## Mg7YZn5 (space group Cm)
hybrid DFT (HSE06) results
density of states within about 0.4 eV of the Fermi energy: 0.261 states/eV per atom

## NbRu3Ni2Al4 (space group Amm2)
hybrid DFT (HSE06) results
density of states within about 0.4 eV of the Fermi energy: 0.341 states/eV per atom

## Ca2MgZn3 (space group P63/mmc), Cd dopant on a Mg site (Cd_Mg), 1 in every 6 substituted
SG4 results
density of states within about 0.4 eV of the Fermi energy: 0.534 states/eV per atom

## Ca2Ta25C27 (space group I4/mmm), intermediate pair
DFT (r2SCAN) results
density of states within about 0.4 eV of the Fermi energy: 0.284 states/eV per atom